{"compound": "TiRhAs", "space_group": "#62", "method": "DFT-r2SCAN", "bulk modulus K [GPa]": 194}
{"compound": "Sr₃(AsO₄)₂", "space_group": "#166", "method": "HSE06 with spin-orbit coupling", "difference between the direct and fundamental band gaps (HSE06+SOC) [eV]": 0.07, "decrease in the HSE06 bandgap on including SOC [eV]": 0.01}
{"compound": "ordered GeTe₀.₅S₀.₅", "space_group": "#11", "method": "r2SCAN+rVV10", "net magnetization [μB per atom]": 0.00}
{"compound": "CaGe3O4", "space_group": "P-62c", "method": "DFT-r2SCAN", "mass per unit volume [g/cm3]": 4.57, "energy above the convex hull of competing phases [meV/atom]": 151, "cohesive energy [eV/atom]": 4.92}